First-principles data

HfNb8B12 (Immm) by r²SCAN → interband ε2 (0.5 eV) 74, interband ε2 (0.75 eV) 47, interband ε2 (1 eV) 34, interband ε2 (1.25 eV) 25, interband ε2 (1.5 eV) 23, interband ε2 (2 eV) 20
tetragonal NiPt9Ga2 (P4/mmm) by r²SCAN → field gradient Vzz (Ni) -5.91 ×10²¹ V/m², field gradient's asymmetry (Ni) 0.76, quadrupole coupling size (Ni) 23.2 MHz, highest NQR line (Ni) 12.6 MHz, field gradient Vzz (Ga) 0.21 ×10²¹ V/m², field gradient's asymmetry (Ga) 0.65
tetragonal VIr3Al2 (P4/mmm), 193Ir Mössbauer parameters by r²SCAN → mean isomer shift against Ir metal 0.24 mm/s
In5GaS6 (P21/m) by r²SCAN → volume 25.1 Å³/atom